formula & symmetry & theory & average volume per atom [Å³ per atom] \\
\hline
Mn$_4$Hg & I4/m, #87 & r2SCAN meta-GGA & 16.1 \\
Sr2Zn2TiN4 & Ccce & r2SCAN meta-GGA & 14.0 \\
CrAu7Bi & Pmmn & r2SCAN meta-GGA & 18.8 \\
Fe$_{21}$Ga$_7$O$_{40}$ & P1, #1 & r²SCAN+U & 10.8 \\
Hf$_3$B & P$\bar{3}$m1, #164 & r2SCAN meta-GGA & 17.8 \\
HoCdMnScO$_6$ & P$\bar{1}$, #2 & r²SCAN+U & 11.2 \\
Sc$_2$Zr$_4$O$_8$Se$_2$S & P$\bar{3}$m1, #164 & r²SCAN+rVV10 & 14.1 \\
FeInTe$_2$ & Fdd2, #43 & r²SCAN+rVV10 & 30.1 \\